Computed values

MoCl5 adsorbed on a full inhibitor layer of bis(dimethylamino)dimethylsilane (bound by SiMe2(NMe2)2 + H* → SiC4H12N* + C2H7N; 2.0 per nm²), less one molecule per cell, on OH-terminated a-MoO3 (4.1 OH/nm²) as a model for molybdenum native oxide (cell footprint 1.46 nm²) was studied in transition-state theory on HSE06-D3(BJ)//r2SCAN+rVV10 (remark: not checked against measurements; it binds more strongly between the inhibitors; one patch of a glass that a learned potential made; rates may be too high at low temperature; with estimated vibrations), where its activation energy for molecular desorption from the Arrhenius equation at 400 °C equals 1.37 eV, its log10 of the rate coefficient for molecular desorption in s⁻¹ at 250 °C equals 4.1, its log10 of the rate coefficient for molecular desorption in s⁻¹ at 400 °C equals 7.0 and its log10 of the rate coefficient for molecular desorption in s⁻¹ at 550 °C equals 8.9.

Within transition-state theory on rev-vdW-DF2//r2SCAN+rVV10, HfCl4 adsorbed on a full inhibitor layer of acetone (bound by acetone → C3H5O* + ½ H2; 4.7 per nm²), less one molecule per cell, on bare (110) face of tungsten (cell footprint 1.48 nm²) (remark: not checked against measurements; with estimated vibrations) is found to have an activation energy for molecular desorption from the Arrhenius equation at 250 °C of 0.47 eV, a log10 of the rate coefficient for molecular desorption in s⁻¹ at 150 °C of 10.8, a log10 of the rate coefficient for molecular desorption in s⁻¹ at 250 °C of 11.9 and a log10 of the rate coefficient for molecular desorption in s⁻¹ at 350 °C of 12.7.

Within transition-state theory on HSE06-D3(BJ)//r2SCAN+rVV10, H2O adsorbed on a full inhibitor layer of trimethoxy(phenyl)silane (bound by SiPh(OMe)3 + H* → SiC8H11O2* + CH4O; 2.5 per nm²) on amorphous HfO2 film surface with an areal OH density of 6.7/nm² (cell footprint 1.19 nm²) (remark: r2SCAN+rVV10 missed its lab check on layers' densities and losses; one patch of a glass that a learned potential made) is found to have an activation energy for molecular desorption from the Arrhenius equation at 250 °C of 0.51 eV, a log10 of the rate coefficient for molecular desorption in s⁻¹ at 150 °C of 10.4, a log10 of the rate coefficient for molecular desorption in s⁻¹ at 250 °C of 11.6, a log10 of the rate coefficient for molecular desorption in s⁻¹ at 350 °C of 12.4 and a log10 of the rate coefficient for molecular desorption in s⁻¹ at 450 °C of 12.9.

Isopropoxodimethylaluminium adsorbed on a full inhibitor layer of (dimethylamino)trimethylsilane (bound by SiMe3(NMe2) + H* → SiC3H9* + C2H7N; 2.7 per nm²) on amorphous Al2O3 with 7.2 OH per nm² (1.11 nm² cell) was studied in transition-state theory on rev-vdW-DF2//r2SCAN+rVV10 (remark: not checked against measurements; one patch of a glass that a learned potential made; the slab has a lower form; with estimated vibrations), where its activation energy for molecular desorption from the Arrhenius equation at 250 °C equals 1.00 eV, its log10 of the rate coefficient for molecular desorption in s⁻¹ at 150 °C equals 9.8 and its log10 of the rate coefficient for molecular desorption in s⁻¹ at 250 °C equals 12.1.

RuO4 adsorbed on bare Rh(111) (0.99 nm² cell) was studied in transition-state theory on r2SCAN+rVV10 (remark: a bond of the adsorbed molecule is much longer than in the gas; r2SCAN+rVV10's magnetism here may be an artefact), where its activation energy for molecular desorption from the Arrhenius equation at 250 °C equals 3.45 eV, its log10 of the frequency factor for molecular desorption in s⁻¹ at 250 °C equals 17.1, its log10 of the rate coefficient for molecular desorption in s⁻¹ at 150 °C equals -24.1, its log10 of the rate coefficient for molecular desorption in s⁻¹ at 250 °C equals -16.2, its log10 of the rate coefficient for molecular desorption in s⁻¹ at 350 °C equals -10.9 and its log10 of the rate coefficient for molecular desorption in s⁻¹ at 450 °C equals -7.0.

Within transition-state theory on r2SCAN+rVV10, H2O adsorbed on a full inhibitor layer of butanal (bound by butanal → C4H7O* + H*; 3.8 per nm²) on bare C54-phase TiSi2(001) (cell footprint 1.57 nm²) (remark: this method missed its lab check on layers' densities and losses; the slab has a lower form) is found to have an activation energy for molecular desorption from the Arrhenius equation at 250 °C of 0.41 eV, a log10 of the frequency factor for molecular desorption in s⁻¹ at 250 °C of 14.4, a log10 of the rate coefficient for molecular desorption in s⁻¹ at 150 °C of 9.6, a log10 of the rate coefficient for molecular desorption in s⁻¹ at 250 °C of 10.5, a log10 of the rate coefficient for molecular desorption in s⁻¹ at 350 °C of 11.1 and a log10 of the rate coefficient for molecular desorption in s⁻¹ at 450 °C of 11.6.

Within transition-state theory on r2SCAN+rVV10, MoCl5 adsorbed on H/Co(0001) (θ = 1 ML, fcc hollows) (cell footprint 0.84 nm²) (remark: not checked against measurements; a structure isn't fully relaxed; another reaction may be faster; the adsorbed molecule has a nearly broken bond) is found to have an activation energy for molecular desorption from the Arrhenius equation at 250 °C of 0.83 eV, a log10 of the frequency factor for molecular desorption in s⁻¹ at 250 °C of 17.0, a log10 of the rate coefficient for molecular desorption in s⁻¹ at 150 °C of 7.1, a log10 of the rate coefficient for molecular desorption in s⁻¹ at 250 °C of 9.0, a log10 of the rate coefficient for molecular desorption in s⁻¹ at 350 °C of 10.3 and a log10 of the rate coefficient for molecular desorption in s⁻¹ at 450 °C of 11.1.

Bis(ethylcyclopentadienyl)manganese adsorbed on bare (0001) face of ruthenium (cell footprint 1.01 nm²) was studied in transition-state theory on optB88-vdW//r2SCAN+rVV10 (remark: not checked against measurements; crowded by its periodic images; the adsorbed molecule has a nearly broken bond; the gas's spin state is unsure), where its activation energy for molecular desorption from the Arrhenius equation at 250 °C equals 4.14 eV, its log10 of the rate coefficient for molecular desorption in s⁻¹ at 150 °C equals -27.7, its log10 of the rate coefficient for molecular desorption in s⁻¹ at 250 °C equals -18.2, its log10 of the rate coefficient for molecular desorption in s⁻¹ at 350 °C equals -11.8 and its log10 of the rate coefficient for molecular desorption in s⁻¹ at 450 °C equals -7.2.

HfCl4 adsorbed on a full inhibitor layer of (3-aminopropyl)triethoxysilane (bound by APTES → SiC9H22NO3* + H*; 1.7 per nm²), less one molecule per cell, on amorphous Si3N4 with surface densities of 4.3 NH2 and 4.3 NH per nm² (cell footprint 1.16 nm²) was studied in transition-state theory on ωB97M-V//r2SCAN+rVV10 (remark: not checked against measurements; one patch of a glass that a learned potential made; the slab has a lower form; with estimated vibrations), where its activation energy for molecular desorption from the Arrhenius equation at 250 °C equals 2.60 eV, its log10 of the rate coefficient for molecular desorption in s⁻¹ at 150 °C equals -12.2, its log10 of the rate coefficient for molecular desorption in s⁻¹ at 250 °C equals -6.2 and its log10 of the rate coefficient for molecular desorption in s⁻¹ at 350 °C equals -2.2.

Within transition-state theory on optB88-vdW//r2SCAN+rVV10, MoO2Cl2 adsorbed on a full inhibitor layer of aniline (bound by aniline + OH* → C6H6N* + H2O; 3.3 per nm²) on hydroxylated hexagonal La2O3(0001) slab with a surface OH concentration of 10.0 nm⁻² (cell footprint 1.20 nm²) (remark: not checked against measurements; the slab has a lower form; the surface has many forms, and lower ones may exist; with estimated vibrations) is found to have an activation energy for molecular desorption from the Arrhenius equation at 400 °C of 0.74 eV, a log10 of the rate coefficient for molecular desorption in s⁻¹ at 250 °C of 9.3, a log10 of the rate coefficient for molecular desorption in s⁻¹ at 400 °C of 10.9 and a log10 of the rate coefficient for molecular desorption in s⁻¹ at 550 °C of 11.9.

Within transition-state theory on optB88-vdW//r2SCAN+rVV10, dicarbonyl(cyclopentadienyl)(ethyl)ruthenium adsorbed on wurtzite CoO(0001) with 5.7 bridging OH per nm² (a model of cobalt's native oxide) (1.40 nm² cell) (remark: not checked against measurements; this method nearly closes the oxide's gap) is found to have an activation energy for molecular desorption from the Arrhenius equation at 250 °C of 0.70 eV, a log10 of the rate coefficient for molecular desorption in s⁻¹ at 150 °C of 9.4, a log10 of the rate coefficient for molecular desorption in s⁻¹ at 250 °C of 11.0, a log10 of the rate coefficient for molecular desorption in s⁻¹ at 350 °C of 12.1 and a log10 of the rate coefficient for molecular desorption in s⁻¹ at 450 °C of 12.8.

Hydridodimethylaluminium adsorbed on amorphous SiO2 film surface with an areal OH density of 4.1/nm² (cell footprint 1.45 nm²) was studied in transition-state theory on ωB97M-V//r2SCAN+rVV10 (remark: not checked against measurements; one patch of a glass that a learned potential made; the slab has a lower form), where its activation energy for molecular desorption from the Arrhenius equation at 250 °C equals 1.17 eV, its log10 of the rate coefficient for molecular desorption in s⁻¹ at 150 °C equals 4.2, its log10 of the rate coefficient for molecular desorption in s⁻¹ at 250 °C equals 6.9, its log10 of the rate coefficient for molecular desorption in s⁻¹ at 350 °C equals 8.7 and its log10 of the rate coefficient for molecular desorption in s⁻¹ at 450 °C equals 10.0.

Within transition-state theory on rev-vdW-DF2//r2SCAN+rVV10, bis(ethylcyclopentadienyl)ruthenium adsorbed on a full inhibitor layer of 1,3-diisopropylimidazol-2-ylidene (bound by IiPr → IiPr*; 1.3 per nm²) on bare (111) face of copper (cell footprint 1.48 nm²) (remark: not checked against measurements; with estimated vibrations) is found to have an activation energy for molecular desorption from the Arrhenius equation at 250 °C of 0.56 eV, a log10 of the rate coefficient for molecular desorption in s⁻¹ at 150 °C of 11.5 and a log10 of the rate coefficient for molecular desorption in s⁻¹ at 250 °C of 12.8.

Within transition-state theory on r2SCAN+rVV10, MoCl5 adsorbed on amorphous Si2N2O slab bearing NH2 (1.7 nm⁻²), OH (3.4 nm⁻²) and NH (3.4 nm⁻²) (cell footprint 1.18 nm²) (remark: not checked against measurements; includes a surface proton's move; one patch of a glass that a learned potential made; the slab has a lower form) is found to have an activation energy for molecular desorption from the Arrhenius equation at 250 °C of 1.37 eV, a log10 of the frequency factor for molecular desorption in s⁻¹ at 250 °C of 18.6, a log10 of the rate coefficient for molecular desorption in s⁻¹ at 150 °C of 2.3, a log10 of the rate coefficient for molecular desorption in s⁻¹ at 250 °C of 5.4, a log10 of the rate coefficient for molecular desorption in s⁻¹ at 350 °C of 7.5 and a log10 of the rate coefficient for molecular desorption in s⁻¹ at 450 °C of 9.1.

H2 adsorbed on amorphous Ta2O5 (4.7 OH·nm⁻²) following chemisorption of Ru(chd)(CO)3 as Ru(chd)(CO)2* + CO (cell footprint 1.27 nm²) was studied in transition-state theory on optB88-vdW//r2SCAN+rVV10 (remark: not checked against measurements; one patch of a glass that a learned potential made; the precursor's own reaction is doubtful; the slab has a lower form), where its activation energy for molecular desorption from the Arrhenius equation at 250 °C equals 0.02 eV, its log10 of the rate coefficient for molecular desorption in s⁻¹ at 150 °C equals 12.4, its log10 of the rate coefficient for molecular desorption in s⁻¹ at 250 °C equals 12.5, its log10 of the rate coefficient for molecular desorption in s⁻¹ at 350 °C equals 12.5 and its log10 of the rate coefficient for molecular desorption in s⁻¹ at 450 °C equals 12.5.

Mo(CO)6 adsorbed on a full inhibitor layer of N,N-dimethylaniline (bound by PhNMe2 → C8H10N* + ½ H2; 2.2 per nm²), less one molecule per cell, on bare TiN(100) (1.78 nm² cell) was studied in transition-state theory on r2SCAN+rVV10 (remark: not checked against measurements; its electronic state is in doubt; with estimated vibrations), where its activation energy for molecular desorption from the Arrhenius equation at 250 °C equals 1.70 eV, its log10 of the frequency factor for molecular desorption in s⁻¹ at 250 °C equals 18.9, its log10 of the rate coefficient for molecular desorption in s⁻¹ at 150 °C equals -1.3, its log10 of the rate coefficient for molecular desorption in s⁻¹ at 250 °C equals 2.5 and its log10 of the rate coefficient for molecular desorption in s⁻¹ at 350 °C equals 5.2.